Simulation summary

crystal  space group  case  functional  remark  result
bare W(110)  -  N atom (in C8H23HfN4; bonded to 2 C and Hf) of reacted Hf(NMe2)4 (split into C8H23HfN4 (on W) and H (on W)), coverage 0.88 per nm²  r2SCAN ΔSCF on r2SCAN+rVV10 geometries  not checked against measurements; other products may be lower  initial-state contribution to the N 1s core-level shift relative to N bonded to 2 C and Hf in gas-phase Hf(NMe2)4, with the work function of the adsorbate-free surface added 1.71 eV
indium zinc oxide (amorphous, 1 In per 1 Zn)  -  O atom (bonded to 3 In and 1 Zn at 2.05 to 2.17 Å), defect-free, quenched sample 3  HSE06 on r2SCAN geometries  such values missed their lab check; a learned potential made the glass  C_Q(¹⁷O) 2.53 MHz
unsupported (001) nanosheet comprising 2 cationic layers of t-HfO2 (P42/nmc)  -  indexed on a 3.6 × 3.6 × 5.2 Å cell, bare, held to its symmetry  r2SCAN+rVV10  this method missed its lab check; keeps its phase only while its symmetry is held  expansion (+) or contraction (−) of the 1–2 cation layer spacing relative to bulk (numbering starts at the outermost layer, both faces averaged) 2.6 %
electron ionization of gaseous TiCl4(OH2) with neutral loss of TiCl4 to leave H2O⁺ and 2 free electrons  -  -  ωB97M-V//ωB97X-D3(BJ)  not checked against measurements  thermochemical reaction threshold ΔE(0 K) 12.80 eV
CaCu4In  F-43m  r2SCAN structure  r2SCAN+SOC  -  ρλ at constant λ 11.9 ×10⁻¹⁶ Ω m²
Ge  Fd-3m  interstitial chromium atom at an extrinsic-type stacking fault lying in the (111) plane, charge +1  PBEsol on rescaled r2SCAN geometries (VASP)  not checked against measurements  segregation energy E_seg for the most favourable site at or adjacent to the fault (negative for binding) -0.007 eV
Ga/Nb co-doped tetragonal ZrO2 (P42/nmc) with 3.12% Ga and 3.12% Nb on the cation sites  -  stress-free, one quasi-random Zr30GaNbO64 cell  HSE06 on r2SCAN+rVV10 geometries  the same calculation in r2SCAN+rVV10 missed its lab check  energy difference from the polar Pca2_1 phase, E − E(Pca2_1) 13.6 meV per formula unit
the gas-phase dissociation CuI2⁻ → CuI + I⁻  -  -  ωB97M-V//ωB97X-D3(BJ)  not checked against measurements; the double hybrid and the other functionals disagree  ΔE_diss(0 K) 2.73 eV
wurtzite CdSe  P6_3mc  antimony atom occupying a cadmium lattice site (Sb_{Cd}), with the pure elements as reservoirs  HSE  not checked against measurements  defect formation energy at mid-gap 1.87 eV; favoured charge state with the Fermi energy at the middle of the band gap 1 e; formation energy (charge +2, Fermi level at VBM) 0.82 eV; formation energy (charge +1, Fermi level at VBM) 1.08 eV
SiC  P6_3mc  Na_i at the 30° Si-core Shockley partial in the basal plane, 4H polytype, Burgers vector 1/3⟨1-100⟩, line along ⟨11-20⟩, glide plane (0001), core structure: glide set, with its core atoms paired along the line, one defect per 12.3 Å of line  r²SCAN  this method missed its lab check in Si  dislocation binding energy of the defect with charge +1, positive if attractive 2.63 eV
amorphous phase of In-Ga-Zn-O with 2:3:1 cation stoichiometry  -  O atom (bonded to 2 In, 1 Ga and 1 Zn; 3.82 Å from the defect) at an O vacancy holding one H (charge +1; as H on metal; the missing O was bonded to 1 In and 2 Ga; nearest metals Ga at 1.8 Å, In at 2.2 Å, Ga at 2.9 Å, Ga at 3.4 Å and Ga at 3.6 Å)  HSE06 on r2SCAN geometries  such values missed their lab check; a learned potential made the glass; includes a lasting rearrangement of the glass  C_Q(¹⁷O) 1.80 MHz
Sc3Ni4Ge4  Immm  r2SCAN structure, axes a < b < c  r2SCAN + Boltzmann transport with a constant mean free path  not checked against measurements  transverse orbital magnetoresistance ratio averaged over three axes for field times mean free path of 100 T nm 2.8 %; transverse orbital magnetoresistance ratio averaged over three axes for field times mean free path of 1000 T nm 65 %; longitudinal orbital magnetoresistance Δρ/ρ at Bℓ = 100 T nm, averaged over three axes 1.3 %; longitudinal orbital magnetoresistance Δρ/ρ at Bℓ = 1000 T nm, averaged over three axes 24 %
a-Si3N4 surface bearing 4.3 NH2 groups and 4.3 NH groups per nm²  -  MoO2Cl2 adsorbed on a full inhibitor layer of methanesulfonic acid (bound by MeSO3H + NH2* → CH3SO3* + NH3; 3.4 per nm²), less one molecule per cell,, 1.16 nm² cell  transition-state theory on rev-vdW-DF2//r2SCAN+rVV10  not checked against measurements; one patch of a glass that a learned potential made; the slab has a lower form; with estimated vibrations  Arrhenius activation energy of molecular desorption at 400 °C 0.92 eV; log10 of the molecular desorption rate constant in s⁻¹ at 250 °C 9.3; log10 of the molecular desorption rate constant in s⁻¹ at 400 °C 11.3; log10 of the molecular desorption rate constant in s⁻¹ at 550 °C 12.6
Y–Gd co-doped polar o-phase HfO2 (Pca2_1) with Y on 6.25% and Gd on 6.25% of cation sites, compensated by vacancies on 3.12% of O sites  -  stress-free, one quasi-random Hf28Y2Gd2O62 cell  r2SCAN+rVV10  -  Bader charge of Y (average) 2.25 e; Bader charge of Hf (average) 2.72 e; Bader charge of Gd (average) 2.20 e; Bader charge of O (average) -1.37 e
C2H5 adsorbed on Al-terminated RuAl(100)  -  -  r2SCAN+rVV10//rev-vdW-DF2  the same calculation in rev-vdW-DF2 missed its lab check  reaction energy of formation from gaseous CH4 and gaseous H2 0.96 eV
compacted amorphous SiO2  -  one HCl molecule, at one cell's lowest site, centred 2.9 Å from the nearest atom of the undisturbed glass, closest contact H to O 2.03 Å  rev-vdW-DF2 on r2SCAN+rVV10 geometries  not checked against measurements; the glass is a bond-switching model; for the intact gas, which may also react with the glass  E_sol (vs. free gas, < 0 if bound) -0.34 eV